When a Ga atom (bonded to 4 O at 1.80 to 1.90 Å) in gallium zinc oxide (amorphous, 5 Ga per 1 Zn) (non-defective cell, melt-quench realization 7) is calculated with HSE06 on r2SCAN geometries (remark: such values missed their lab check; a learned potential made the glass), the gallium-71 quadrupolar coupling C_Q is 16.2 MHz.